Computed values

According to LC-ωPBE + transition-state theory with a kT/h prefactor, a Si dangling bond (backed by three Si, a centre of the Pb family) near the interface of Si<sub>4</sub>O<sub>5</sub>N<sub>2</sub> on (001)-oriented Si (0.9 Å into the Si from interface 1, total charge 0, reaction: Si• + HF → Si-F + H) (remark: one path at one site in one model; a route with other bond changes is lower; the released atom ends up bonded, not free; an end point may not be fully relaxed; more than one step, with one saddle converged; not checked against measurements) has a log10(k<sub>reverse</sub> [s⁻¹]) at 125 °C, incl. ZPE of -7.0 and a log10(k<sub>reverse</sub> [s⁻¹]) at 400 °C, incl. ZPE of 1.4. At the r²SCAN level, an O vacancy with added N near the interface of amorphous Al2O3 on amorphous InGaZnO4 (2.0 Å into the amorphous Al2O3 from interface 1) (remark: one site in one model; a lower structure may be missing; includes a wider rearrangement of the stack; not checked against measurements) shows a detachment energy of nitrogen as a free atom, with the charge state staying at +2 of 2.80 eV, a binding energy with respect to atomic N (positive = exothermic binding) at E<sub>F</sub> = E<sub>V</sub> of amorphous InGaZnO<sub>4</sub> of 3.41 eV, an energy released on binding a free N atom, with the Fermi level at mid-gap of amorphous InGaZnO<sub>4</sub> of 2.80 eV and a detachment energy of nitrogen as a free atom when the Fermi level lies at the conduction band edge of amorphous InGaZnO<sub>4</sub> of 4.74 eV. According to r²SCAN+rVV10, wurtzite AlN with 8.33% In on the cation sublattice, the In atoms filling neighboring basal planes in turn (Al<sub>44</sub>In<sub>4</sub>N<sub>48</sub> supercell, cell shape and volume relaxed to zero stress) has a Q<sub>Bader</sub>(Al), mean of 2.50 e, a Q<sub>Bader</sub>(In), mean of 1.55 e and a Q<sub>Bader</sub>(N), mean of -2.42 e. According to r²SCAN+rVV10, the reaction Si-O + HBr → Si-Br + H-O of one molecule with one Si-O bond in amorphous porous organosilicate (SiCOH) with a 2:3 molar ratio of methyl groups to silicon (Si<sub>27</sub>C<sub>18</sub>O<sub>45</sub>H<sub>54</sub> structural model) (at one 1.63 Å bond picked for a low product, with the attacked Si bonded to 3 O and 1 C, and the leaving O to 2 Si at an angle of 151° to the bond, before the molecule comes) (remark: the glass is a bond-switching model) has a QTAIM charge of the attacked Si center of 3.16 e and a q<sub>Bader</sub>(leaving O) of -1.65 e. According to r²SCAN+rVV10, a C atom (in C3H9Si; bonded to 3 H and Si; one of 3 alike) of the adsorbed product of the step SiMe3(NMe2) → SiMe3* + NMe2* on Ru(0001)-p(2×2)-O (θ = 1/4, hcp sites) (adsorbed at a surface density of 0.99 × 10¹⁴ per cm²) (remark: the product may have lower forms) has a bond length d(C-H) of 1.09 Å, a bond length d(C-Si) of 1.86 Å and a height above the topmost non-hydrogen atom of the adsorbate-free surface of 2.5 Å. At the HISS level, a peroxide O-O bond arising from self-trapping of holes (net charge +2) in low-density InGaZnO<sub>4</sub> glass (ρ = 5.53 g·cm⁻³) (localized within a few Å of an O site at the valence band maximum, originally coordinated by two Zn (1.89, 1.91 Å) and one In (2.13 Å)) (remark: a learned potential made the glass; not checked against measurements, and a related check on crystals missed; one site in one model) shows a (+2/0) transition level below the conduction band of 2.23 eV and a (+2/0) transition level above the valence band of 1.06 eV. At the rev-vdW-DF2 level, an ordered monolayer of the thiol C18H38S (R-SH → RS* + ½ H2, R = octadecyl) on clean rhodium (111) surface (Γ = 5.36 molecules nm⁻², 1/cell) (remark: this kind of calculation missed its lab check; such changes were mostly too negative) shows a work function shift relative to the uncoated surface of -2.01 eV. According to PBEsol, the band of the scissor of PH2 bonded to Si (one mode per cell) at the reacting site after the step PH3(g) → PH2* + H* (at the two atoms of one dimer (bare Si and bare C)) on clean Si(001)-2×1 (2.4 nm² cell) (remark: not checked against measurements; the product may have lower forms) has an IR band intensity per simulation cell (electric field along the surface normal) of 1.7 km/mol. According to ωB97X-D3(BJ), gaseous WCl5(NHMe) (name: pentachloro(methylamido)tungsten) has a largest chlorine–tungsten–nitrogen bond angle of 175 degrees. At the ωB97M-V//ωB97X-D3(BJ) level, the gas-phase dissociation GaMe2(NHMe)⁻ → GaMe(NHMe)⁻ + CH3 (remark: not checked against measurements; the ion is at best metastable) shows a ΔE of dissociation at 0 K of 1.73 eV. According to LC-ωPBE-D3(BJ)/SMD//B3LYP-D4, aqueous-phase scission of the silicon–oxygen bond in Si(OSiH<sub>3</sub>)<sub>2</sub>F-OSiH<sub>3</sub> (a molecular model for SiO<sub>2</sub>) by H<sub>2</sub>SO<sub>4</sub> (3 extra explicit H2O, [preassociated etchant] = 1 M, associative mechanism) (remark: this method missed its lab check) has a largest free energy barrier at 25 °C measured from the reactants or any preceding minimum of 74.5 kJ/mol and a log10 of the Eyring rate constant per bond (s⁻¹) at 25 °C and 1 M preassociated etchant of -0.3. According to scalar-relativistic r²SCAN, an isolated pair of neutral Zn and Pt atoms (lowest electronic state found) has an ε<sub>HOMO</sub>(R = 0.35 Å) of -2.70 eV, an ε<sub>HOMO</sub>(R = 0.4 Å) of -2.78 eV, an ε<sub>HOMO</sub>(R = 0.45 Å) of -2.92 eV, an ε<sub>HOMO</sub>(R = 0.5 Å) of -4.28 eV, an ε<sub>HOMO</sub>(R = 0.6 Å) of -5.67 eV and an ε<sub>HOMO</sub>(R = 0.7 Å) of -5.43 eV. At the RPBE//rev-vdW-DF2 level, the reaction Ni(CH2CHCH2)(Cp)* → Ni(CH2CHCH2)* + (Cp)* on Ni/Si-terminated NiSi(010) (axes b < a < c) (remark: the path may rise further; only an estimate, as no saddle converged) shows an activation energy (E<sub>a</sub>) relative to the adsorbed reactant state of 0.15 eV and a transition-state energy relative to the gas-phase reactant of -0.51 eV. According to HSE06-D3//r²SCAN+rVV10, (benzene)(1,3-cyclohexadiene)ruthenium adsorbed on α-cristobalite SiO2(101) with 4.9 single silanols per nm² (molecularly adsorbed at 0.61 per nm²) (remark: the same calculation in r2SCAN+rVV10 missed its lab check) has an adsorption energy, negative when adsorption is favourable of -0.90 eV. At the harmonic transition-state theory on optB88-vdW//rev-vdW-DF2 level, the ε-TaN(10-11) surface reaction Ta(CH<sub>3</sub>)(NH<sub>2</sub>)Cl<sub>2</sub>(ad) + H(ad) → Ta(NH<sub>2</sub>)Cl<sub>2</sub>(ad) + CH<sub>4</sub>(ad) (N termination) (remark: the same calculation in rev-vdW-DF2 missed its lab check on barriers; a lower path, on which other bonds change too, may exist; a much lower path may exist) shows a log10 of the forward rate constant in site⁻¹ s⁻¹ at 200 °C and unit coverages of -5.2, a log10 of the forward rate constant in site⁻¹ s⁻¹ at 300 °C and unit coverages of -1.9, a log10 of the forward rate constant in site⁻¹ s⁻¹ at 400 °C and unit coverages of 0.5 and a log10 of the backward rate constant in site⁻¹ s⁻¹ at 300 °C and unit coverages of 1.0. According to LAK + Boltzmann transport with a constant mean free path, Ba<sub>3</sub>Al<sub>2</sub>Ge<sub>2</sub> in Immm (r²SCAN geometry, a < b < c setting) (remark: not checked against measurements) has an orbital MR (B ⊥ I, Bλ = 100 T nm, three-axis average) of 0.94 %, an orbital MR (B ⊥ I, Bλ = 1000 T nm, three-axis average) of 42 %, an orbital Δρ/ρ (B ∥ I, three-axis average, Bℓ = 100 T nm) of 0.27 % and an orbital Δρ/ρ (B ∥ I, three-axis average, Bℓ = 1000 T nm) of 4.9 %. At the HSE06 on r²SCAN+rVV10 geometries level, planar-constrained hexagonal h-AlN with 25% of the cations replaced by Zn and 25% by Zr (unstressed, disorder represented by a single Al<sub>24</sub>Zn<sub>12</sub>Zr<sub>12</sub>N<sub>48</sub> quasirandom cell) (remark: this method missed its lab check) shows a computed energy gap (counting any defect levels) of 1.85 eV. At the HISS level, oxygen interstitial close to the amorphous HfO<sub>2</sub>/amorphous InGaZnO<sub>4</sub> interface (1.8 Å into the amorphous HfO2 from interface 1, bonded to 3 Hf at charge +2, bonded to 1 Ga + 2 Hf + 1 In at charge -2) (remark: one site in one model; the defect moves or rebonds away from this site; not converged with the cell's size; the same calculation in HSE06 missed its lab check) shows an effective Hubbard correlation energy U of the defect at charge +1 of -0.68 eV. According to HSE06-D3//r²SCAN+rVV10, WF<sub>6</sub> on the hydroxylated (001) facet of monoclinic-phase HfO<sub>2</sub> bearing 7.6 bridging OH nm⁻² (molecularly adsorbed at 0.95 per nm²) (remark: not checked against measurements) has an adsorption energy, negative when adsorption is favourable of -1.57 eV. According to B2GP-PLYP-D3(BJ)//ωB97X-D3(BJ), the gas-phase dissociative electron attachment e⁻ + GeMe3(O2CH) → GeMe2(O2CH)⁻ (rearranged) + CH3 (remark: not checked against measurements) has a thermochemical onset at 0 K of 1.40 eV. At the RPBE on r²SCAN geometries level, Zn dissolved in TaSi<sub>2</sub> in P6<sub>2</sub>22 (rich limits from the elemental reference phases or the onset of spontaneous vacancy formation, neglecting secondary compound phases) (remark: the same calculation in r2SCAN missed its lab check) shows a Ta-rich equilibrium activation enthalpy of diffusion via V_Si, with its most stable site as the zero of energy of 1.94 eV and an equilibrium activation energy for diffusion by the Si vacancy mechanism, relative to its most stable site (Si-rich limit) of 2.61 eV. According to CCSD(T)//ωB97X-D3(BJ), CH<sub>2</sub>SiH<sub>3</sub>⁻ formation through loss of neutral SiH<sub>3</sub> in DEA to gaseous CH<sub>2</sub>(SiH<sub>3</sub>)<sub>2</sub> (parent molecule: 1,3-disilapropane) (remark: not checked against measurements) has a thermochemical onset at 0 K of 2.69 eV. At the HSE06 ΔSCF on r²SCAN geometries level, a Ga atom (neighbours O at 1.77, 1.86, 1.87 and 1.88 Å; nearest metal Zn at 3.03 Å) in amorphous In-Ga-Zn oxide (In:Ga:Zn = 5:1:3) (defect-free, quenched sample 2) (remark: not checked against measurements; a learned potential made the glass) shows a ΔE<sub>B</sub>(Ga 2p) with respect to the pristine-film Ga average of -0.01 eV. According to detailed balance with unit sticking on optB88-vdW//rev-vdW-DF2, SiH<sub>4</sub> on CsCl-structured RuSi(110), mixed Ru/Si termination (remark: the same calculation in rev-vdW-DF2 missed its lab check on binding energies; some starts fell apart, so it may be short-lived) has a log10(k<sub>des</sub>/s⁻¹) at 200 °C of 1.7, a log10(k<sub>des</sub>/s⁻¹) at 300 °C of 4.2 and a log10(k<sub>des</sub>/s⁻¹) at 400 °C of 5.9.